Task: estimate the r²SCAN+rVV10 result for Sr$_3$CaSb$_2$ in Immm.
Answer: orbital-resolved DOS at E$_F$ for Sr 4d (eV⁻¹ per Sr atom) 0.16, orbital-resolved DOS at E$_F$ for Ca 3d (eV⁻¹ per Ca atom) 0.18, orbital-resolved DOS at E$_F$ for Sb 5s (eV⁻¹ per Sb atom) 0.006 and orbital-resolved DOS at E$_F$ for Sb 5p (eV⁻¹ per Sb atom) 0.036

Q: What does r²SCAN give for PtAsS in P2$_1$3?
A: The orbital-resolved DOS at E$_F$ for Pt 5d (eV⁻¹ per Pt atom) is 0.68, the orbital-resolved DOS at E$_F$ for As 4s (eV⁻¹ per As atom) is 0.15, the orbital-resolved DOS at E$_F$ for As 4p (eV⁻¹ per As atom) is 0.22 and the orbital-resolved DOS at E$_F$ for S 3p (eV⁻¹ per S atom) is 0.45.

Q: What does r²SCAN give for Ta$_4$VW$_3$ in Pmmm?
A: The orbital-resolved DOS at E$_F$ for Ta 5d (eV⁻¹ per Ta atom) is 0.55, the orbital-resolved DOS at E$_F$ for V 3d (eV⁻¹ per V atom) is 1.09 and the orbital-resolved DOS at E$_F$ for W 5d (eV⁻¹ per W atom) is 0.61.

Task: estimate the r²SCAN result for ZrPd12In3 in P4/mmm.
Answer: orbital-resolved DOS at E$_F$ for Zr 4d (eV⁻¹ per Zr atom) 0.43, orbital-resolved DOS at E$_F$ for Pd 4d (eV⁻¹ per Pd atom) 0.54, orbital-resolved DOS at E$_F$ for In 5s (eV⁻¹ per In atom) 0.16 and orbital-resolved DOS at E$_F$ for In 5p (eV⁻¹ per In atom) 0.15

Q: What does r²SCAN give for TaCo$_3$ in I4/mmm?
A: The orbital-resolved DOS at E$_F$ for Ta 5d (eV⁻¹ per Ta atom) is 0.25 and the orbital-resolved DOS at E$_F$ for Co 3d (eV⁻¹ per Co atom) is 0.45.

Q: What does r²SCAN give for BaLa2Ag in P4mm?
A: The orbital-resolved DOS at E$_F$ for Ba 5d (eV⁻¹ per Ba atom) is 0.87, the orbital-resolved DOS at E$_F$ for La 5d (eV⁻¹ per La atom) is 0.89, the orbital-resolved DOS at E$_F$ for La 4f (eV⁻¹ per La atom) is 0.082 and the orbital-resolved DOS at E$_F$ for Ag 4d (eV⁻¹ per Ag atom) is 0.043.

Q: What does r²SCAN give for Pd2PtB in Pmmn?
A: The orbital-resolved DOS at E$_F$ for Pd 4d (eV⁻¹ per Pd atom) is 0.27, the orbital-resolved DOS at E$_F$ for Pt 5d (eV⁻¹ per Pt atom) is 0.35 and the orbital-resolved DOS at E$_F$ for B 2p (eV⁻¹ per B atom) is 0.21.

Q: What does r²SCAN give for YFeSb$_2$ in P4/nmm?
A: The orbital-resolved DOS at E$_F$ for Y 4d (eV⁻¹ per Y atom) is 0.18, the orbital-resolved DOS at E$_F$ for Fe 3d (eV⁻¹ per Fe atom) is 0.69, the orbital-resolved DOS at E$_F$ for Sb 5s (eV⁻¹ per Sb atom) is 0.027 and the orbital-resolved DOS at E$_F$ for Sb 5p (eV⁻¹ per Sb atom) is 0.20.